DFT results

At the r2SCAN (VASP, relaxed, arrangements: 3, force limit: 0.035, mesh: 1, test path: True) level, Si hopping along O-Si⁴⁺-O at a Si(001)/SiO2 interface, model B (around 1: Si-O-Si 123° and 150°) at -0.1% strain shows an Em of 0.37 eV.
According to HSE06, F hopping along Si²⁺-O-Si³⁺ at a Si(110)/SiO2 interface, model C (across 8: Si-O-Si 135°) with charge -1 has an Em of 1.60 eV.
At the HSE06 level, B migration along the O–Si⁴⁺–O path in a-SiO2 containing an oxygen vacancy (around site 90, Si–O–Si angles 138° and 123°) shows an Em of 2.24 eV.
According to HSE06 (VASP, on relaxed structures, arrangements: 3, test path: True), an atom of arsenic moving along Si(III)-O-Si(IV) bridge 6 (bridging angle 131°) at the model A interface between (110)-oriented silicon and SiO2 has an Em of 0.76 eV.